First-principles data

## monoclinic HfO2 in P21/c, S on O's site next to Ti on Hf's site, in its lowest form at each charge
hybrid DFT (HSE06) results
remark: the supercell may bias an open shell's anisotropy; its two charges lie on unlike sites or axes; not checked against measurements
(-1/-2) charge transition level above the VBM at -1.5% hydrostatic volume change: 5.222 eV
(-1/-2) charge transition level above the VBM at +1.5% hydrostatic volume change: 5.271 eV
CTL (-1/-2) referenced to the valence band edge, -2% in-plane biaxial strain on (001): 5.538 eV
CTL (-1/-2) referenced to the valence band edge, +2% in-plane biaxial strain on (001): 5.016 eV
CTL (-1/-2) referenced to the valence band edge at -1% strain, uniaxial loading along [100]: 5.277 eV
CTL (-1/-2) referenced to the valence band edge at +1% strain, uniaxial loading along [100]: 5.200 eV

## α-quartz GeO$_{2}$ in P3$_{1}$21, no. 152, Al–Y complex ($\mathrm{Al_{Ge}}$–$\mathrm{Y_{Ge}}$), energetically preferred configuration in each charge state
hybrid DFT (HSE06) results
remark: the supercell may bias an open shell's anisotropy; not checked against measurements
(0/-1) charge transition level above the VBM at -1.5% hydrostatic volume change: 2.789 eV
(0/-1) charge transition level above the VBM at +1.5% hydrostatic volume change: 2.693 eV
CTL (0/-1) referenced to the valence band edge, -2% in-plane biaxial strain on (001): 2.681 eV
CTL (0/-1) referenced to the valence band edge, +2% in-plane biaxial strain on (001): 2.735 eV
ε(0/-1) − E$_{VBM}$ for the lowest-energy orientation under [100] uniaxial stress at -1% strain: 2.771 eV
ε(0/-1) − E$_{VBM}$ for the lowest-energy orientation under [100] uniaxial stress at +1% strain: 2.780 eV

## CuAu-type GaInAs$_{2}$, C–C complex ($\mathrm{C_{As}}$–$\mathrm{C_{As}}$), ordered phase of the alloy, minimum-energy defect configuration at each q
hybrid DFT (HSE06) results
remark: the pair may not be bound; not checked against measurements
(+2/-2) charge transition level above the VBM at -1.5% hydrostatic volume change: 0.396 eV
CTL (+2/-2) referenced to the valence band edge, -2% in-plane biaxial strain on (001): 0.292 eV
thermodynamic transition level (+2/-2) relative to the valence band maximum, uniaxial stress along [100] (tetragonal axes) giving -1% strain, energetically preferred orientation: 0.394 eV
thermodynamic transition level (+2/-2) relative to the valence band maximum, uniaxial stress along [100] (tetragonal axes) giving +1% strain, energetically preferred orientation: 0.490 eV

## Si, C–Zn complex ($\mathrm{C_{Si}}$–$\mathrm{Zn_{Si}}$), energetically preferred configuration in each charge state
hybrid DFT (HSE06) results
remark: the spin is unsure
(0/-1) charge transition level above the VBM at -1.5% hydrostatic volume change: 0.339 eV
(0/-1) charge transition level above the VBM at +1.5% hydrostatic volume change: 0.361 eV
(0/-1) transition level above the valence band maximum under -2% biaxial (001) in-plane strain, for the lowest-energy orientation: 0.153 eV
(0/-1) transition level above the valence band maximum under +2% biaxial (001) in-plane strain, for the lowest-energy orientation: 0.136 eV
ε(0/-1) − E$_{VBM}$ for the lowest-energy orientation under [110] uniaxial stress at -1% strain: 0.242 eV
ε(0/-1) − E$_{VBM}$ for the lowest-energy orientation under [110] uniaxial stress at +1% strain: 0.329 eV

## rhombohedral perovskite AlLaO$_{3}$, N–vacancy complex ($\mathrm{N_{O}}$–$\mathrm{V_{Al}}$), energetically preferred configuration in each charge state
hybrid DFT (HSE06) results
remark: rough, as the host's stress is far from linear; the pair may not be bound; the supercell may bias an open shell's anisotropy; not checked against measurements
(+1/-3) charge transition level above the VBM at -1.5% hydrostatic volume change: 2.609 eV
(+1/-3) charge transition level above the VBM at +1.5% hydrostatic volume change: 2.558 eV
CTL (+1/-3) referenced to the valence band edge, +2% in-plane biaxial strain on (001): 2.452 eV
ε(+1/-3) − E$_{VBM}$ for the lowest-energy orientation under [100] uniaxial stress at -1% strain: 2.505 eV
ε(+1/-3) − E$_{VBM}$ for the lowest-energy orientation under [100] uniaxial stress at +1% strain: 2.555 eV

## hexagonal La$_{2}$O$_{3}$ in P$\bar{3}$m1, no. 164, Zr–O complex ($\mathrm{Zr_{La}}$–$\mathrm{O_{i}}$), energetically preferred configuration in each charge state
hybrid DFT (HSE06) results
remark: not checked against measurements
(+1/-1) charge transition level above the VBM at -1.5% hydrostatic volume change: 1.944 eV
(+1/-1) charge transition level above the VBM at +1.5% hydrostatic volume change: 1.903 eV
CTL (+1/-1) referenced to the valence band edge, -2% in-plane biaxial strain on (001): 1.858 eV
CTL (+1/-1) referenced to the valence band edge, +2% in-plane biaxial strain on (001): 1.892 eV
ε(+1/-1) − E$_{VBM}$ for the lowest-energy orientation under [100] uniaxial stress at -1% strain: 1.914 eV
ε(+1/-1) − E$_{VBM}$ for the lowest-energy orientation under [100] uniaxial stress at +1% strain: 1.930 eV

## ZnO, Cu–Ga complex ($\mathrm{Cu_{Zn}}$–$\mathrm{Ga_{Zn}}$), energetically preferred configuration in each charge state
hybrid DFT (HSE06) results
remark: not checked against measurements
(+1/0) charge transition level above the VBM at -1.5% hydrostatic volume change: 2.335 eV
(+1/0) charge transition level above the VBM at +1.5% hydrostatic volume change: 2.320 eV
CTL (+1/0) referenced to the valence band edge, -2% in-plane biaxial strain on (001): 2.223 eV
CTL (+1/0) referenced to the valence band edge, +2% in-plane biaxial strain on (001): 2.402 eV
ε(+1/0) − E$_{VBM}$ for the lowest-energy orientation under [100] uniaxial stress at -1% strain: 2.303 eV
ε(+1/0) − E$_{VBM}$ for the lowest-energy orientation under [100] uniaxial stress at +1% strain: 2.331 eV

## ZrHfO$_{4}$ in Pc, no. 7, La–N complex ($\mathrm{La_{Hf}}$–$\mathrm{N_{O}}$), ordered phase of the alloy, minimum-energy defect configuration at each q
hybrid DFT (HSE06) results
remark: not checked against measurements
(+2/0) charge transition level above the VBM at -1.5% hydrostatic volume change: 1.919 eV
(+2/0) charge transition level above the VBM at +1.5% hydrostatic volume change: 1.979 eV
CTL (+2/0) referenced to the valence band edge, -2% in-plane biaxial strain on (001): 1.783 eV
CTL (+2/0) referenced to the valence band edge, +2% in-plane biaxial strain on (001): 2.162 eV
CTL (+2/0) referenced to the valence band edge at -1% strain, uniaxial loading along [100]: 1.910 eV
CTL (+2/0) referenced to the valence band edge at +1% strain, uniaxial loading along [100]: 1.984 eV

## 4H-SiC, Si–O complex ($\mathrm{Si_{C}}$–$\mathrm{O_{i}}$), energetically preferred configuration in each charge state
hybrid DFT (HSE06) results
remark: its two charges lie on unlike sites or axes; not checked against measurements
(+2/0) charge transition level above the VBM at -1.5% hydrostatic volume change: 1.430 eV
(+2/0) charge transition level above the VBM at +1.5% hydrostatic volume change: 1.308 eV
CTL (+2/0) referenced to the valence band edge, -2% in-plane biaxial strain on (001): 1.609 eV
ε(+2/0) − E$_{VBM}$ for the lowest-energy orientation under [100] uniaxial stress at -1% strain: 1.423 eV
ε(+2/0) − E$_{VBM}$ for the lowest-energy orientation under [100] uniaxial stress at +1% strain: 1.296 eV

## α-quartz SiO$_{2}$ in P3$_{2}$21, no. 154, B–Li complex ($\mathrm{B_{Si}}$–$\mathrm{Li_{i}}$), energetically preferred configuration in each charge state
hybrid DFT (HSE06) results
remark: the supercell may bias an open shell's anisotropy; not checked against measurements
(+1/0) charge transition level above the VBM at -1.5% hydrostatic volume change: 0.747 eV
(+1/0) charge transition level above the VBM at +1.5% hydrostatic volume change: 0.814 eV
CTL (+1/0) referenced to the valence band edge, -2% in-plane biaxial strain on (001): 0.731 eV
CTL (+1/0) referenced to the valence band edge, +2% in-plane biaxial strain on (001): 0.865 eV
ε(+1/0) − E$_{VBM}$ for the lowest-energy orientation under [100] uniaxial stress at -1% strain: 0.786 eV
ε(+1/0) − E$_{VBM}$ for the lowest-energy orientation under [100] uniaxial stress at +1% strain: 0.821 eV

## monoclinic ZrO2 in P21/c, Ta on Zr's site next to Y on Zr's site, in its lowest form at each charge
hybrid DFT (HSE06) results
remark: the supercell may bias an open shell's anisotropy; not checked against measurements
(+1/0) charge transition level above the VBM at -1.5% hydrostatic volume change: 0.366 eV
(+1/0) charge transition level above the VBM at +1.5% hydrostatic volume change: 0.387 eV
CTL (+1/0) referenced to the valence band edge, -2% in-plane biaxial strain on (001): 0.392 eV
CTL (+1/0) referenced to the valence band edge, +2% in-plane biaxial strain on (001): 0.400 eV
CTL (+1/0) referenced to the valence band edge at -1% strain, uniaxial loading along [100]: 0.375 eV
CTL (+1/0) referenced to the valence band edge at +1% strain, uniaxial loading along [100]: 0.365 eV

## GaSb, Ga vacancy ($\mathrm{V_{Ga}}$), energetically preferred configuration in each charge state
hybrid DFT (HSE06) results
remark: the spin is unsure; not checked against measurements
(-1/-2) charge transition level above the VBM at -1.5% hydrostatic volume change: 0.253 eV
(-1/-2) charge transition level above the VBM at +1.5% hydrostatic volume change: 0.250 eV
(-1/-2) transition level above the valence band maximum under -2% biaxial (001) in-plane strain, for the lowest-energy orientation: 0.248 eV
(-1/-2) transition level above the valence band maximum under +2% biaxial (001) in-plane strain, for the lowest-energy orientation: 0.122 eV
ε(-1/-2) − E$_{VBM}$ for the lowest-energy orientation under [110] uniaxial stress at -1% strain: 0.171 eV
ε(-1/-2) − E$_{VBM}$ for the lowest-energy orientation under [110] uniaxial stress at +1% strain: 0.239 eV